Calculated properties

- Zr5CuBi3 (space group P63/mcm), (21-30) surface: r²SCAN+rVV10 surface energy σ 1.43 J/m^2
- Hf4Se (space group I-42d), (101) surface: r2SCAN surface energy σ 1.37 J/m^2
- CuCd2GaS4 (space group I-42m), (211) surface: r2SCAN surface energy σ 0.63 J/m^2
- In3Si23 (space group Pm-3n, cubic), (111)-oriented surface: r2SCAN surface energy σ 0.95 J/m^2